With PBEsol, we obtain for zinc blende AgCl an energy relative to the rock-salt phase of 16.94 meV atom⁻¹. Calculations on GeSi5C6 in P3m1 (on the lattice of SnSi5C6) with PBE yield a calculated lowest direct bandgap of 3.160 eV.